Computed values

Ag1 Ce3 Ge1 S7 (P6₃) | r2SCAN | Ge 4s-band center vs. VBM (occupied states): -10.91 eV | per-atom electron population of the occupied Ge(4p) states: 2.1 | per-atom electron population of the occupied S(3p) states: 4.6 | S 3p-band center vs. VBM (occupied states): -3.19 eV
S2 Se2 V1 Y1 (P-1) | r2SCAN+rVV10 | S 3p-band center vs. VBM (occupied states): -2.54 eV
Ag1 Ga4 In1 Te8 (C2) | r2SCAN+rVV10 | Ga 4s-band center vs. VBM (occupied states): -7.15 eV | per-atom electron population of the occupied Ga(4p) states: 1.9 | per-atom electron population of the occupied Te(5s) states: 1.7 | Te 5s-band center vs. VBM (occupied states): -11.14 eV | per-atom electron population of the occupied Te(5p) states: 4.3 | Te 5p-band center vs. VBM (occupied states): -2.65 eV
Br6 Cs1 I2 Tl1 (P-1) | r2SCAN+rVV10 | I 5p-band center vs. VBM (occupied states): -1.80 eV | per-atom electron population of the occupied Br(4p) states: 5.3 | Br 4p-band center vs. VBM (occupied states): -1.94 eV
Cl6 Ga2 I2 Mn1 (C2/m) | r2SCAN+U+rVV10 | I 5p-band center vs. VBM (occupied states): -0.79 eV | per-atom electron population of the occupied Cl(3p) states: 5.4 | Cl 3p-band center vs. VBM (occupied states): -2.83 eV
Rb2LiAsI6 (I4) | r2SCAN+rVV10 | I 5p-band center vs. VBM (occupied states): -1.35 eV
Ba2 Ce1 Se5 Zn1 (Cmc2₁) | r2SCAN+rVV10 | Zn 3d-band center vs. VBM (occupied states): -6.24 eV | per-atom electron population of the occupied Se(4p) states: 5.0 | Se 4p-band center vs. VBM (occupied states): -1.61 eV
Ba1 Ca2 Cl8 Pb1 (P2/m) | r2SCAN+rVV10 | Cl 3p-band center vs. VBM (occupied states): -1.66 eV